First-principles data

compound & space group & case & theory & remark & formation energy [eV] \\
\hline
Sn$_2$CdMgO$_6$ & R3, rhombohedral & neutral missing Sn atom (site 2 of 2), vs. pure elements, 40 atoms/cell & PBEsol & - & 10.92 \\
NiO & R-3m & neutral O vacancy, 28-atom cell, Ni-rich & PBEsol & - & 1.07 \\
CdTe & P3m1, trigonal & neutral missing Te atom, 36-atom cell, Cd-rich growth conditions & PBEsol & - & 1.76 \\
Ga$_3$As$_2$Sb & P3m1, trigonal & neutral Sb antisite on the As site (site 2 of 4), vs. pure elements, 36 atoms/cell & PET-OMat-S (machine-learned potential) & - & 0.40 \\
TiZrBa$_2$O$_6$ & Fm$\bar{3}$m, cubic & neutral missing Ba atom, vs. pure elements, 40 atoms/cell & WC & doubtful: it includes the strain energy of another functional's geometry & 9.34 \\
AlGa$_2$InAs$_4$ & P3m1, trigonal & neutral missing As atom (next to 3 Ga and 1 In), vs. pure elements, 32 atoms/cell & PBE+D3(BJ) & doubtful: it includes the strain energy of another functional's geometry & 2.44 \\
BaAl4 & I4/mmm & neutral Al vacancy (4-fold site), 25-atom cell, Ba-rich & PBE & doubtful: it includes the strain energy of another functional's geometry & 0.82 \\
Hf2CN & C2/m & neutral Hf vacancy (site 1 of 3), 24-atom cell, from the pure elements & PET-MAD-S 1.6 (machine-learned potential) & - & 6.17 \\
GeSb$_2$Se$_2$Te$_2$ & R3m, rhombohedral & neutral missing Te atom (next to 3 Sb), vs. pure elements, 28 atoms/cell & rVV10 & - & 1.46 \\
Nb$_2$CN & Imm2, orthorhombic & neutral missing C atom, vs. pure elements, 32 atoms/cell & PET-OMat-S (machine-learned potential) & - & 1.79 \\
2H-GaCuO$_2$ & - & neutral missing Cu atom, vs. pure elements, 32 atoms/cell & PBE & doubtful: it includes the strain energy of another functional's geometry & 0.95 \\
Sb2SeTe2 & - & neutral Se vacancy in a sheet, 35-atom cell, from the pure elements & SevenNet-l3i5 (machine-learned potential) & - & 0.59 \\